{"compound": "hexagonal La₂O₃", "space_group": "P3̄m1, No. 164", "system": "V_La–Hf_La, charge +1, spin 1/2, about C1 symmetry, nucleus: La with 7 O at 2.28 to 2.80 Å, 4.0 Å from the atom with the most spin", "method": "r2SCAN on HSE06 geometries", "remark": "a lower, rearranged state exists; the isotropic part lacks core polarization", "isotropic HFCC for lanthanum-139 [MHz]": -4.70, "anisotropic ¹³⁹La hyperfine coupling constant b (A∥ = a + 2b) [MHz]": 0.91}